| crystal | symmetry | method | remark | max. atomic moment [Bohr magnetons] | net magnetization [T] | min(E_non-FM) − E_FM [meV per magnetic atom] |
|---|---|---|---|---|---|---|
| BaVO3 | Cmc21 | r²SCAN+U | the magnetic order is undecided | 0.73 | 0.13 | 0.0 |